## La2CuPuS5 in Cmc2_1
r²SCAN results
density of states at the Fermi energy: 0.036 per eV per atom